Simulation summary

We ran DFT (PBEsol) on MgCd3Ga5 in Fmm2 and found that its mean distance from Ga to its 12 nearest neighbours is 2.997 Å.
When Zr8Zn4In3Ga in Immm is calculated with DFT (PBEsol), the mean distance from Ga to its 12 nearest neighbours is 2.970 Å.